Simulation summary

Q: What does PET-OMAD-S (machine-learned potential) give for BaYNaTe₃ (Cmcm)?
A: The formation energy is -1.36 eV/atom.

Q: What does r2SCAN+SOC give for ZnGeSe (P3m1)?
A: The formation energy is -0.01 eV/atom.